Simulation summary

Compound; System; Theory; Remark; EA [eV]
zirconium disulfide (ZrS2); 2D slab, two monolayers stacked with a 180° twist, sulfur above deeper-lying sulfur; optB88-vdW; -; 5.7
bismuth telluride (Bi2Te3); 2D slab, bilayer, 0° twist, Te atop Te; PBE+D3(BJ); -; 4.3
WSe2; sheet, two layers, parallel, Se over Se; r2SCAN; -; 3.6
MoSeTe; sheet, two layers, turned 180°, Te over Mo; HSE06; doubtful; 4.7